Simulation summary

With one-shot HSE06 on r2SCAN+rVV10 orbitals and geometries, we obtain for a slab model of the monoclinic HfO2 (100) surface (P21/c, free-standing, 6 cation layers) (2×1 cell, bare) (remark: this method missed its lab check; the k-mesh can miss a band edge) a bulk-referenced ionization potential (average of the two surfaces) of 8.67 eV.

Calculations on a free-standing (011) film of 8 cation layers cut from monoclinic (P21/c) ZrO2 (with 5 H2O taken up on each face per 38 Å² cell) with one-shot HSE06 on r2SCAN+rVV10 orbitals and geometries (remark: this method missed its lab check; some molecules are loosely bound and turn easily; sensitive to the arrangement of H; the k-mesh can miss a band edge) yield a bulk-referenced ionization potential (average of the two surfaces) of 6.58 eV.